## TiTaGe [I4/mmm]
PET-OMat-S (machine-learned potential) results
B0: 142 GPa

## As1 Pd1 Y1 [P63mc]
SevenNet-0 (machine-learned potential) results
B0: 88 GPa

## Cr1 Mn3 Ta2 [R-3m]
PBEsol results
B0: 249 GPa

## Bi2 Ga1 Hf1 Ta2 Zr3 [Amm2]
MACE-MPA-0 (machine-learned potential) results
B0: 108 GPa